Computed values

With r²SCAN, we obtain for Sr2TbCu2GaO7 [Ima2, orthorhombic] a density-of-states mass of conduction electrons of 2.1 mₑ, a N_C (300 K) of 7.6e+19 cm^-3, a separation between the lowest conduction band and the next one of the same spin of 0.01 eV, a m_h of 0.58 mₑ, a valence-band density-of-states effective mass of 2.3 mₑ and an effective density of states at the valence band edge at room temperature of 8.6e+19 cm^-3.
With r²SCAN+rVV10, we obtain for Ca2CdUS6 [R3] a density-of-states mass of conduction electrons of 39 mₑ, a N_C (300 K) of 6.1e+21 cm^-3, a spacing of the two lowest CBs of 0.16 eV, a m_h of 3.7 mₑ, a valence-band density-of-states effective mass of 10 mₑ and an effective density of states at the valence band edge at room temperature of 8.1e+20 cm^-3.
With r²SCAN+U, we obtain for Fr3Ni2F7 [I4/mmm, tetragonal] a density-of-states mass of conduction electrons of 8.7 mₑ, a N_C (300 K) of 6.4e+20 cm^-3, a separation between the lowest conduction band and the next one of the same spin of 0.00 eV, a m_h of 3.9 mₑ, a valence-band density-of-states effective mass of 6.8 mₑ and an effective density of states at the valence band edge at room temperature of 4.4e+20 cm^-3.
Calculations on Ba3TiNb4O15 [Pc, monoclinic] with r²SCAN yield a density-of-states mass of conduction electrons of 3.0 mₑ, a N_C (300 K) of 1.3e+20 cm^-3, a spacing of the two lowest CBs of 0.00 eV, a m_h of 3.5 mₑ, a valence-band density-of-states effective mass of 6.7 mₑ and an effective density of states at the valence band edge at room temperature of 4.3e+20 cm^-3.
Calculations on C7H7Cl2N [P21/c, monoclinic] with r²SCAN+rVV10 yield a density-of-states mass of conduction electrons of 8.6 mₑ, a N_C (300 K) of 6.3e+20 cm^-3, a spacing of the two lowest CBs of 0.00 eV, a m_h of 5.0 mₑ, a valence-band density-of-states effective mass of 6.6 mₑ and an effective density of states at the valence band edge at room temperature of 4.3e+20 cm^-3.
With r²SCAN, we obtain for Am3TaO6 [P21/c, monoclinic] a density-of-states mass of conduction electrons of 12 mₑ, a N_C (300 K) of 1.1e+21 cm^-3, a separation between the lowest conduction band and the next one of the same spin of 0.00 eV, a spin splitting between the conduction band edges of 0.90 eV, a m_h of 19 mₑ and a valence-band density-of-states effective mass of 16 mₑ.
Calculations on KAgZrSe3 [Cmcm, orthorhombic] with r²SCAN+rVV10 yield a density-of-states mass of conduction electrons of 3.8 mₑ, a N_C (300 K) of 1.9e+20 cm^-3, a spacing of the two lowest CBs of 0.00 eV, a m_h of 0.46 mₑ, a valence-band density-of-states effective mass of 0.89 mₑ and an effective density of states at the valence band edge at room temperature of 2.1e+19 cm^-3.
With r²SCAN+rVV10, we obtain for Na2SrCeTe4 [P2/m, monoclinic] a density-of-states mass of conduction electrons of 30 mₑ, a N_C (300 K) of 4.1e+21 cm^-3, a spacing of the two lowest CBs of 0.00 eV, a m_h of 1.6 mₑ, a valence-band density-of-states effective mass of 4.2 mₑ and an effective density of states at the valence band edge at room temperature of 2.1e+20 cm^-3.
With r²SCAN+rVV10, we obtain for CsK2Sr2Cl7 [C2/m] a density-of-states mass of conduction electrons of 0.47 mₑ, a N_C (300 K) of 8.2e+18 cm^-3, a spacing of the two lowest CBs of 0.63 eV, a m_h of 9.0 mₑ, a valence-band density-of-states effective mass of 5.8 mₑ and an effective density of states at the valence band edge at room temperature of 3.5e+20 cm^-3.
With r²SCAN+rVV10, we obtain for defect chalcopyrite mercury gallium telluride [I-4, tetragonal] a density-of-states mass of conduction electrons of 0.25 mₑ, a N_C (300 K) of 3.1e+18 cm^-3, a spacing of the two lowest CBs of 0.42 eV, a m_h of 0.46 mₑ, a valence-band density-of-states effective mass of 0.96 mₑ and an effective density of states at the valence band edge at room temperature of 2.3e+19 cm^-3.
With r²SCAN+rVV10, we obtain for Cs3BaGe2Br9 [P-3m1] a density-of-states mass of conduction electrons of 0.76 mₑ, a N_C (300 K) of 1.7e+19 cm^-3, a spacing of the two lowest CBs of 0.03 eV, a m_h of 0.44 mₑ, a valence-band density-of-states effective mass of 0.40 mₑ and an effective density of states at the valence band edge at room temperature of 6.4e+18 cm^-3.
With r²SCAN+rVV10, we obtain for Ca8AuAs5 [I-4] a density-of-states mass of conduction electrons of 7.1 mₑ, a N_C (300 K) of 4.8e+20 cm^-3, a spacing of the two lowest CBs of 0.17 eV, a m_h of 1.3 mₑ, a valence-band density-of-states effective mass of 3.0 mₑ and an effective density of states at the valence band edge at room temperature of 1.3e+20 cm^-3.